First-principles data

| compound | symmetry | case | functional | result | measured |
|---|---|---|---|---|---|
| IrO2 | P42/mnm | -1.2% biaxial strain in the (001) plane | DFT (PBE) | average DOS within approximately ±0.2 eV of the Fermi level 0.479 states/eV per atom; strain energy per atom 4.429 meV per atom; average in-plane stress (tensile positive) -5.703 GPa | - |
| zinc-blende ZnS | - | +1.6% biaxial strain in the (001) plane | DFT (PBE) | calculated smallest valence-to-conduction band gap at the same k-point 2.109 eV | unstrained ZnS (zincblende, F-43m): band gap 3.68 eV (300 K) |
| Ta₂TiC₃ | #139 | - | DFT (r2SCAN) | average DOS within approximately ±0.2 eV of the Fermi level 0.301 states/eV per atom; isotropically averaged Drude plasma energy 6.795 eV; bare in-plane plasma frequency ωp,ab 6.863 eV; c-axis Drude plasma frequency 6.657 eV; ⟨ρλ⟩ (orientational average) 8.699 10⁻¹⁶ Ω m²; resistivity–mean free path product in the basal plane 8.784 10⁻¹⁶ Ω m² | - |
| ZnTeO₄ | #13 | - | DFT (PBEsol) | modulus of rigidity (Hill average) 61.56 GPa; modulus of elasticity (Hill average) 161.2 GPa; Hill-averaged Poisson ratio 0.309; speed of sound (longitudinal, polycrystalline) 5.928 km/s; transverse wave speed cT in a polycrystalline solid 3.117 km/s | - |